First-principles data

| Formula | Space group | System | Functional | DOS within ~0.2 eV of EF [states/eV per atom] | Average band velocity magnitude at EF [10⁵ m/s] |
|---|---|---|---|---|---|
| FeS | P4/nmm | +0.8% biaxial strain in the (001) plane | r²SCAN+rVV10 | 0.475 | 3.385 |